Q: What does r2SCAN meta-GGA give for monoclinic NaLi₂VO₄ in No. 7?
A: The mean atomic volume is 12 Å^3/atom.

Task: estimate the HSE06 hybrid DFT result for BI3 in P63/m.
Answer: calculated E_g (direct) 3.73 eV

Q: What does HSE06 hybrid DFT give for rhombohedral Cu₂SnCl₆ in No. 148?
A: The magnetization M is 0.0 Bohr magnetons per atom.

Q: What does r2SCAN meta-GGA give for monoclinic SrZnSi₂N₄ in No. 4?
A: The ρ_calc is 4.69 g/cm³, the energy above the convex hull of competing phases is 80 meV atom⁻¹ and the atomisation energy per atom is 5.07 eV/atom.